cubic BaSnO3 (Pm-3m), (100) surface, against: water by band alignment (HSE06, as a correction to r²SCAN+rVV10) (remark: from the mean of two faces 2.0 eV apart) → CBM energy above the H⁺/H₂ level at pH 7 (HSE06) 0.99 eV, HSE06 driving force for water oxidation at pH 7 0.42 eV, HSE06 limiting driving force for water splitting at pH 7 on the most stable surface 0.42 eV
Ga3W2S7 (0001) surface (P-6, #174), against: water by band alignment (HSE06, as a correction to r²SCAN+rVV10) → CBM energy above the H⁺/H₂ level at pH 7 (HSE06) 0.32 eV, HSE06 driving force for water oxidation at pH 7 0.44 eV, HSE06 limiting driving force for water splitting at pH 7 on the most stable surface 0.32 eV
T2-MgAl2C2 (0001) surface, against: water by band alignment (HSE06, as a correction to r²SCAN+rVV10) → CBM energy above the H⁺/H₂ level at pH 7 (HSE06) 2.50 eV, HSE06 driving force for water oxidation at pH 7 -1.21 eV, HSE06 limiting driving force for water splitting at pH 7 on the most stable surface -1.21 eV
Na3YIn2S6 (131) surface (C2/m, #12), against: water by band alignment (HSE06, as a correction to r²SCAN) → CBM energy above the H⁺/H₂ level at pH 7 (HSE06) 1.06 eV, HSE06 driving force for water oxidation at pH 7 0.79 eV, lesser of the available HER and OER overpotentials in neutral water at the HSE06 level 0.79 eV